Calculated properties

cubic aluminium antimonide [F-43m, cubic], primary knock-on aluminum atom, bonded to 4 Sb, 144-atom cell at 0 K, kicked along [-1 0.15 0.55], 46° from pointing at a bonded neighbour, on a line that passes 1.2 Å from the Sb atom 5.0 Å ahead, one trajectory after a recoil of 20.6 eV
functional: r2SCAN molecular dynamics
time to peak potential energy: 228.4 fs
displacement of the primary knock-on atom from its lattice site at maximum potential energy: 3.67 angstrom
minimum Al–Al distance reached in the cell: 2.01 angstrom
closest approach between any aluminum atom and any antimony atom in the cell: 1.76 angstrom
minimum Sb–Sb distance reached in the cell: 2.85 angstrom

the reaction (CH3)3CNH2* → CH3C(CH2)(CH3)NH2* + H* on Ir(111) precovered with 2.9 PF3 per nm², 1.03 nm² cell
functional: optB88-vdW//rev-vdW-DF2
remark: the same calculation in rev-vdW-DF2 missed its lab check on clean surfaces' barriers
barrier height from the adsorbed reactant to the transition state: 0.97 eV
ETS(covered) − ETS(clean), both relative to the gas phase: -0.01 eV

Si(100)-(2×1) with every dimer capped by one OH and one H, the OH groups aligned on one side of the row, Cl atom (bonded to Nb; Cl-Nb 2.27 Å) of intact adsorbed NbCl5, coverage 0.85 per nm²
functional: PBEsol ΔSCF on r2SCAN+rVV10 geometries
remark: its lab check passed, but had no case like this; the surface is metastable, as it has a lower form; less sure, as electrons probably drifted into a level that the hole pulls down
Cl 2p3/2 binding energy (referenced to the vacuum level of the adsorbate-free surface, calibrated to one measured line): 203.61 eV

amorphous Ga-Zn oxide (Ga:Zn = 1:2), Zn atom (bonded to 4 O at 1.91 to 2.03 Å), defect-free, quenched sample 4
functional: LAK on r2SCAN geometries
remark: such values missed their lab check; a learned potential made the glass
electric quadrupole interaction constant C_Q(⁶⁷Zn): -21.6 MHz

amorphous indium-zinc oxide (2:1 In:Zn), In atom (bonded to 4 O and 1 H; to 6 O without the defect; 1.92 Å from the defect) at interstitial H (charge -1; as H on metal; nearest metals In at 1.9 Å, In at 1.9 Å, In at 2.5 Å, In at 3.1 Å and In at 3.4 Å)
functional: LAK on r2SCAN geometries
remark: such values missed their lab check, which had only other elements; a learned potential made the glass; the structure isn't a minimum in HSE06; usually not the lowest form at this charge; includes a lasting rearrangement of the glass
¹¹⁵In NQCC (C_Q): 219 MHz

amorphous In-Ga oxide (In:Ga = 2:1), O atom (bonded to 3 In and 1 Ga; to 2 In and 1 Ga without the defect; 1.52 Å from the defect) at an O vacancy (charge +2; the missing O was bonded to 3 In and 1 Ga; nearest metals Ga at 1.8 Å, In at 2.1 Å, In at 2.1 Å, In at 2.6 Å and Ga at 3.8 Å)
functional: LAK on r2SCAN geometries
remark: such values missed their lab check; a learned potential made the glass; includes a lasting rearrangement of the glass
nuclear quadrupole coupling constant C_Q of ¹⁷O: -2.38 MHz

tetragonal Nb4N3 [I4/mmm, tetragonal], vacancy-assisted silicon migration, on Nb's site, paired with a vacancy of Nb
functional: optB86b-vdW on r2SCAN geometries
remark: not checked against measurements; activation energies built on it missed their lab check
barrier to migration parallel to the (001) plane: 3.80 eV
upper bound on the migration barrier for three-dimensional diffusion: 4.10 eV
energy of the highest solute–vacancy exchange transition state above the lowest-energy solute–vacancy pair: 2.22 eV

Ge(100)-(2×1), with one OH and one H on each dimer, and every OH on the same side of the row, band of the Ge-O stretch of OH bonded to Ge (3 modes per cell) at the reacting site after the step O-H* + SiMe3(NMe2) → O-SiMe3* + HNMe2, 1.3 nm² cell
functional: DFT-PBEsol
remark: not checked against measurements; the product may have lower forms; rough, from few k-points
infrared intensity per cell, sum of the two in-plane polarizations: 110 km/mol

an O vacancy near the interface of orthorhombic Hf0.5Zr0.5O2(100) on amorphous Al2O3, 5.9 Å into the orthorhombic Hf0.5Zr0.5O2 from interface 1, total charge 0, reaction: among the atoms of the O vacancy + H2, a step that breaks Zr-H and Hf-H and forms Hf-H
functional: RPBE
remark: one path at one site in one model; a more direct path may be much lower; a doubtful saddle; no saddle lies above both ends; not checked against measurements
ETS relative to neutral site + H2(g): 0.17 eV

In-Ga-Zn oxide (amorphous, 3:2:1 metal atomic ratio), In atom (bonded to 5 O; 2.60 Å from the defect) at interstitial H (charge -1; as H on metal; nearest metals Zn at 1.7 Å, In at 1.8 Å, In at 2.6 Å, In at 3.3 Å and Ga at 3.7 Å)
functional: LAK on r2SCAN geometries
remark: such values missed their lab check, which had only other elements; a learned potential made the glass; usually not the lowest form at this charge
¹¹⁵In NQCC (C_Q): 278 MHz

protonolysis reaction Nb(CH3)3Cl2(g) + CH3OH(g) → Nb(CH3O)(CH3)2Cl2(g) + CH4(g)
functional: PW6B95-D3(BJ)//ωB97X-D3(BJ)
remark: the same calculation in ωB97M-V missed its lab check on activation energies
singlet TS enthalpy relative to isolated reactants (T = 298 K): 31.7 kJ mol⁻¹

the aqueous cleavage of the Si-O bond of Si(CH2CH2CF3)(CH3)2-OSiH3 (a cluster model of a silylated oxide or low-k film) by F⁻, 3 further explicit waters, etchant at 1 mol/L, associative path
functional: r2SCAN-D4/SMD//B3LYP-D4
remark: this method missed its lab check
G_rel of the reactant complex (RC) at 25 °C, with the infinitely separated reactants set to zero: 34.7 kJ mol⁻¹
first transition-state free energy referenced to the reactants at infinite separation (silicon–fluorine bond formation, 25 °C): 87.4 kJ mol⁻¹
ΔG(separated reactants → intermediate adduct) at 25 °C: 78.6 kJ mol⁻¹
free energy of the second transition state (Si–O bond breaking) relative to the isolated reactants at 25 °C: 79.9 kJ mol⁻¹
G(product complex) − G(separated reactants) at 25 °C: 49.0 kJ mol⁻¹

clean NiSi(010) (Pnma setting, b the shortest axis), I atom (bonded to Si, and to Si of the surface) of intact adsorbed SiI4, coverage 0.89 per nm²
functional: PBEsol ΔSCF on r2SCAN+rVV10 geometries
remark: its lab check passed, but had no case like this; the thin slab distorts; the surface is metastable, as it has a lower form; partly dissociated, with a bond stretched by over 18%; at best metastable, as a reacted form is lower
binding energy of the I 3d5/2 photoemission line (zero at the Fermi level, calibrated using one measured line): 619.84 eV

substitutional nitrogen (N_O) near the interface in an amorphous Al2O3-on-In3GaZn2O8 stack, both layers amorphous, 6.9 Å into the amorphous In3GaZn2O8 from interface 1, at a site bonded to 1 Ga + 1 In + 2 Zn
functional: TASK
remark: one site in one model; a metastable level in HSE06; the glass itself may hold the carrier; the same calculation in HSE06 missed its lab check
thermodynamic transition level ε(0/-1) relative to the valence band maximum of amorphous In3GaZn2O8: 0.21 eV

the product complex of the gas-phase ligand exchange MoO2(CH3)Br + Al(CH3)3 → MoO2(CH3)2 + Al(CH3)2Br, singlet
functional: ωB97M-V//ωB97X-D3(BJ)
remark: not checked against measurements
ΔH_298 with respect to the isolated reactants: -154.0 kJ mol⁻¹

HfSiO4 [I41/amd], Fe on Hf's site, charge -1, spin 5/2, about D2d symmetry, nucleus: O with 1 Si at 1.62 Å, 1 Fe at 2.07 Å and 1 Hf at 2.23 Å, 2.07 Å from the atom with the most spin, mean of 4 alike
functional: DD-PBE0 on HSE06 geometries
isotropic hyperfine interaction with the oxygen-17 nucleus: -14.3 MHz
electron–nuclear dipolar coupling constant T for ¹⁷O (A∥ = A_iso + 2T): -2.23 MHz
local spin population from Voronoi analysis: 0.076 electrons

(110)-cut slab of B1-GaN (Fm-3m) with 10 cationic layers and vacuum on both sides, bare
functional: r2SCAN+rVV10
remark: not checked against measurements; it may have no barrier to the lower form; only metastable
excess energy over the most stable geometry identified for the same slab: 185 meV per cation

amorphous Si3N4 with 4.3 NH2 and 4.3 NH per nm², band of the Si-N stretch of NH2 bonded to Si (3 modes per cell) at the reacting site before the step N-H* + Hf(NMe2)4 → N-Hf(NMe2)3* + HNMe2, 1.2 nm² cell
functional: DFT-PBEsol
remark: such values missed their lab check in r2SCAN+rVV10; one small patch, and a learned potential made the glass
harmonic band position averaged over modes with intensities as weights: 808 cm⁻¹

attack of HF2⁻, accompanied by NH4⁺, that cleaves the Ge–Si bond of Ge(SiH3)3-SiH3 (a molecular model of SiGe) in water, 3 further explicit waters, etchant at 1 mol/L, its parts already together, direct path with no adduct
functional: ωB97M-V/SMD//B3LYP-D4
remark: this method missed its lab check; the change with temperature is unreliable; ωB97M-V's barriers for Ge and SiGe are far above those from measured etch rates
Gibbs energy of activation at 80 °C taken as the largest increase from the reactants or any preceding minimum: 192.5 kJ mol⁻¹
log10(k_Eyring/s⁻¹) per bond at 80 °C with 1 mol/L pre-associated etchant: -15.6

one Au adatom on strained Pt(111) (εxx = εyy = +1.5%)
functional: r2SCAN+rVV10
remark: not checked against measurements; the slab's magnetism may be an artefact
minimum activation energy for surface diffusion by hopping: 0.232 eV

zinc-blende Si0.5Ge0.5, iridium incorporated on the silicon sublattice, an ordered alloy, charge 0, spin 1/2, about C3v symmetry, nucleus: Ir with 4 Ge at 2.38 to 2.39 Å, part of the defect and with the most spin
functional: DFT-HSE06
remark: transition-metal guests' couplings missed their lab check; much of the isotropic part may be the PAW potential's error; the PAW potential made test molecules' isotropic parts too large; the orbital term is left out, and may be large; the isotropic part lacks core polarization; in a test radical the isotropic part was over 25% off the all-electron value
smallest-magnitude principal value of the ¹⁹³Ir hyperfine tensor: 36.1 MHz
intermediate-magnitude principal value of the ¹⁹³Ir hyperfine tensor: -38.8 MHz
principal value of A(¹⁹³Ir) with the largest magnitude: -38.8 MHz

thermal ALD of NiAl on Al-terminated NiAl(100) from Ni(dmap)2, then Al(CH3CH(CH2)CH3)3, doses: 10 Pa for 2 s then 100 Pa for 10 s, with 5 s purges, dmap: 1-dimethylamino-2-propoxide
functional: a mean-field microkinetic model on RPBE//rev-vdW-DF2 (worse than guessing on published processes)
remark: this model missed its lab check; growth from the precursor alone may be false; the precursor already loosens a ligand as it lands; the model has no sink for the precursor's carbon, so any that stays limits growth; saturation is unsure, as dense layers rebuild the surface; no growth of NiAl, with solid C favoured; that may be false, as this functional puts deposition too far uphill
net growth per cycle (GPC) of Al at 100 °C: 0.00 atoms/nm²
net growth per cycle (GPC) of Ni at 100 °C: 0.092 atoms/nm²

monoclinic (P21/c) Hf0.5Zr0.5O2 with Na on 6.25% of the cation sites and compensating vacancies on 4.69% of the O sites, stress-free, one quasi-random Hf15Zr15Na2O61 cell
functional: DFT-HSE06
remark: not checked against measurements
one third of the trace of the optical dielectric tensor: 4.21

bare (0001)-oriented Ru, band of the Ru-C stretch of CH bonded to two C and Ru (one mode per cell) at the reacting site after the step RuCp2 → C10H9Ru* + H* (RuCp2 dissociates at a C-H bond of a ring), 1.0 nm² cell
functional: r2SCAN+rVV10
remark: such values missed their lab check in r2SCAN+rVV10; the product may have lower forms
wave number (harmonic): 369 cm⁻¹
harmonic frequency ω of the deuterated analog (D for H): 354 cm⁻¹

α-cristobalite SiO2(101) with single silanols (one OH per surface Si) at 4.9 per nm², reaction O-Ni(dmamp)* + H2O → O-Ni(OH)* + Hdmamp (co-reactant's ligand exchange; following O-H* + Ni(dmamp)2 → O-Ni(dmamp)* + Hdmamp; the grafted Ni is bonded to one O and one OH of the surface; dmamp = 1-dimethylamino-2-methyl-2-propoxo), 1.63 nm² cell
functional: HSE06-D3(BJ)//r2SCAN+rVV10
remark: r2SCAN+rVV10 missed its lab check on barriers; a lower path may exist; a spin crossing wasn't calculated; its electronic state is in doubt; the reference surface isn't in its lowest form; the reference surface relaxed to a lower form
apparent barrier referenced to separated reactants: 0.14 eV

reaction SiH2I2* → SiHI2* + H* on Si-terminated MnP-type RhSi(011) (axes b < a < c) precovered with 4.4 CH2CHCH2 per nm², 1.58 nm² cell
functional: harmonic transition-state theory on RPBE//rev-vdW-DF2
remark: the layer rearranges into a higher form than its reference, and a lower one may exist; the barrier may be too low, as DFT didn't follow the whole path
log10 of the reverse rate constant in s⁻¹ at 300 °C, per site at unit coverages: -1.8

amorphous indium-gallium oxide (1:2 In:Ga), Ga atom (bonded to 5 O; 3.23 Å from the defect) at an O vacancy holding one H (charge -1; as H on metal; the missing O was bonded to 1 In and 2 Ga; nearest metals Ga at 1.7 Å, Ga at 1.9 Å, In at 2.2 Å, In at 3.2 Å and Ga at 3.5 Å)
functional: HSE06 on r2SCAN geometries
remark: such values missed their lab check; a learned potential made the glass; the structure isn't a minimum in HSE06; metals trap two of the electrons, and in HSE06 such forms are almost never as stable as charge +1
⁷¹Ga NMR quadrupolar coupling parameter C_Q: 12.4 MHz

surface reaction CoCl2(ads) → CoCl(ads) + Cl(ads) on CoSi(100) (Co/Si termination, Co precoverage 20.5 nm⁻²), 1.17 nm² cell
functional: r2SCAN+rVV10//rev-vdW-DF2
remark: the same calculation in rev-vdW-DF2 missed its lab check on clean surfaces' barriers; the energy of spin polarization is rev-vdW-DF2's; it may split as it lands; the slab's lower magnetic state isn't used; may be off by tenths of an eV, from the treatment of spin; the top lies below the separated reactants or products
barrier height from the adsorbed reactant to the transition state: 0.05 eV

Ga2O3 in the amorphous phase, O atom (bonded to 3 Ga; 3.76 Å from the defect) (the lower in coupling of 2 such) at interstitial H (charge +1; as a hydroxyl; nearest metals Ga at 2.4 Å, Ga at 2.4 Å, Ga at 2.6 Å, Ga at 2.7 Å and Ga at 3.4 Å)
functional: HSE06 on r2SCAN geometries
remark: such values missed their lab check; a learned potential made the glass
nuclear quadrupole coupling constant C_Q of ¹⁷O: 4.89 MHz

single Ag adatom on Ag(111) with 1.5% in-plane biaxial tension
functional: r2SCAN+rVV10
remark: this method missed its lab check on metal adatoms
adsorption energy relative to the free atom (negative = bound): -2.418 eV

tetragonal Al3Os2 [I4/mmm, tetragonal], substrate-free layer, 2.83 nm thick, parallel to the (001) plane, 20 atomic layers, both faces Al-terminated and cut 1.26 Å above the next Os layer, 300 K, current along [010]
functional: RPBE on rescaled r2SCAN geometries
remark: not checked against measurements
ballistic conductance per unit width at E − EF = -0.2 eV: 27.3 G₀/nm
ballistic conductance per unit width at E − EF = -0.1 eV: 22.3 G₀/nm
ballistic conductance per unit width at E − EF = +0.1 eV: 17.1 G₀/nm
ballistic conductance per unit width at E − EF = +0.2 eV: 15.2 G₀/nm

In-Ga-Zn oxide (amorphous, 2:1:3 metal atomic ratio), O atom (neighbours Zn at 1.92 Å (which has 4 O), Zn at 2.02 Å (4 O), In at 2.16 Å (5 O), Zn at 2.16 Å (4 O); 2.25 Å from the defect) at an O vacancy (charge 0; the missing O was bonded to 3 In and 1 Zn; nearest metals In at 1.9 Å, Zn at 2.3 Å, In at 2.4 Å, In at 2.5 Å and Zn at 2.8 Å), 1 eV broadening, energy scale calibrated to ZnO's measured peak
functional: LAK with a full core hole on r2SCAN geometries
remark: not checked against measurements; a learned potential made the glass; it may ionize in a larger cell
X-ray absorption cross-section σ at O K-edge peak 1 of 3: 0.83 Mb
cross section at the 2nd of 3 maxima in the O K-edge NEXAFS: 0.76 Mb
O K-edge absorption cross section at the 3rd of 3 peaks: 0.95 Mb